- SiO2 on fully strained Si0.75Ge0.25(001) (a_∥ = a_Si), Si dangling bond (backed by two Si and one Ge, a model of the Pb1 centre) with added O near the interface, located in Si0.75Ge0.25, interface 1 at a distance of 1.0 Å: r²SCAN (remark: one site in one model; the site was built around H, so may be tight; a lower structure may be missing; the passivant also bonds to other atoms; its rebonding leaves an atom further out short of a bond; its depth differs with its charge; not checked against measurements) binding energy (positive if bound) relative to a free O atom (charge +1 before and after) 7.26 eV, binding energy (positive if bound) relative to a free O atom (charge 0 before and after) 7.14 eV, binding energy (positive if bound) relative to a free O atom (Fermi level at the VBM of Si0.75Ge0.25) 7.14 eV, binding energy (positive if bound) relative to a free O atom (Fermi level at mid-gap of Si0.75Ge0.25) 7.14 eV